Simulation summary

1. Ga2AlPAs2 (space group Imm2): r2SCAN electron effective mass 0.12 m_e
2. Rb2CaZnF6 (space group Fm-3m): PBEsol electron effective mass 0.49 m_e
3. Zr3S2Se4 (space group P3m1): rVV10 electron effective mass 0.54 m_e
4. BaMgSF2 (space group P4mm): mTASK electron effective mass 0.51 m_e
5. Cd2SnSe2S2 (space group Fmm2): TASK electron effective mass 0.32 m_e
6. LiYTe2 (space group P-3m1): WC+SOC electron effective mass 0.46 m_e
7. BaYAgS3 (space group Cmcm): LDA electron effective mass 0.72 m_e
8. In3Al2AsSb4 (space group R3m): HSE06 electron effective mass 0.05 m_e
9. Sr3Zn2O5 (space group Immm): PBEsol (remark: doubtful: the gap is so narrow that the bands may be inverted) electron effective mass 0.34 m_e
10. InGa3Al2N6 (space group Cm): HISS+SOC electron effective mass 0.25 m_e
11. Sn3P4 (space group P-43m): PBEsol electron effective mass 0.28 m_e
12. FrBrCl (space group C2/m): PBEsol electron effective mass 1.04 m_e